DFT results

Q: What does r2SCAN+U give for K2ZnMnF6 (space group P4/mmm)?
A: The formation energy is -2.94 eV per atom.

Task: estimate the HSE result for AgCuO (space group I4/mmm, tetragonal) (without spin polarization).
Answer: calculated band gap 1.46 eV